Crystal	Space group	Case	Functional	Remark	Result
InCp adsorbed on α-cristobalite SiO2(101) with 4.9 single silanols per nm²	-	0.61 intact molecules per nm²	r2SCAN+rVV10	-	surface distortion energy 0.15 eV; adsorbate distortion energy 0.01 eV; interaction energy between the distorted adsorbate and distorted surface -0.80 eV; adsorption energy contribution from nonlocal vdW correlation -0.28 eV
otherwise H-saturated Si(001)(2×1)	-	reaction SiCl4(g) → SiCl3* + Cl* (dissociative adsorption) at neighbouring atoms of two dimers in one row (bare Ge and bare Ge), 2.36 nm² surface cell	RPBE//r2SCAN+rVV10	r2SCAN+rVV10 missed its lab check on barriers; a barrierless path may exist	ΔE‡ (from the adsorbed state) 0.44 eV; transition-state energy relative to the separated reactants 0.66 eV; reverse barrier 1.77 eV; max(Ej − Ei) over all states i and later states j of the reaction path 0.66 eV
elementary step SiHCl3* + * → SiCl3* + H* on NbSi2(10-12) with Si termination	-	-	rev-vdW-DF2	the saddle is mainly another motion than the bond's breaking	Si-H bond length in the transition state (breaking bond) 1.55 angstrom; rigid-slab imaginary frequency at the first-order saddle point, given as a positive number 85 cm⁻¹; net Bader charge of the adsorbate at the transition state -0.19 e; zero-point energy correction to the forward activation energy -0.04 eV
gaseous MoCl2(CO)2	-	name: dicarbonyldichloromolybdenum	ωB97M-V//ωB97X-D3(BJ)	-	Mo 4d contribution to the orbital occupied by the extra electron at the optimized anion geometry 47 %; O 2p contribution to the orbital occupied by the extra electron at the optimized anion geometry 18 %; C 2p contribution to the orbital occupied by the extra electron at the optimized anion geometry 16 %; Cl 3p contribution to the orbital occupied by the extra electron at the optimized anion geometry 15 %; fraction of the relaxed anion's excess-electron orbital outside the occupied free-atom shells 4 %; r_rms (added-electron orbital, anion at its optimized geometry) 1.9 angstrom
BN	F-43m	in shear on (111) along [-1-12], other stresses relaxed	DFT (r2SCAN)	-	true stress in shear at 21% strain 82.9 GPa; true stress in shear at 23.2% strain 88.7 GPa; true stress in shear at 24% strain 89.8 GPa; true stress in shear at 24.5% strain 90.2 GPa; true stress in shear at 24.9% strain 87.2 GPa
gas-phase dissociation BCl(OMe)⁻ → BCl + OCH3⁻	-	-	ωB97M-V//ωB97X-D3(BJ)	not checked against measurements	dissociation energy D_0 3.55 eV
GaN (gallium nitride)	F-43m	Ga-site Mn at the (111) ISF, in the q = -1 charge state	DFT (r2SCAN)	-	Bader charge on Mn at the site closest to the fault plane 1.31 e; nearest-neighbor distance of Mn on the site nearest the fault plane 2.057 angstrom; net atomic charge of Mn from Bader analysis, far from the fault 1.30 e; shortest interatomic distance to Mn at a site far from the fault 2.055 angstrom
m-zirconia	-	Sn on the Zr site, uncharged	DFT-PBEsol	-	d(Sn–O) for the 4th nearest O atom 2.14 angstrom; bond-stretching force constant k between Sn and its 4th closest O atom 4.2 eV/Å²; d(Sn–O) for the 5th nearest O atom 2.15 angstrom; bond-stretching force constant k between Sn and its 5th closest O atom 3.8 eV/Å²; d(Sn–O) for the 6th nearest O atom 2.20 angstrom; bond-stretching force constant k between Sn and its 6th closest O atom 1.1 eV/Å²